DFT results

With hybrid DFT (HSE06), we obtain for BaSrHfSnO6 [F-43m] a computed least direct gap of 5.87 eV, a density of 7.36 g/cm³ and an energy above competing phases of 19 meV/atom.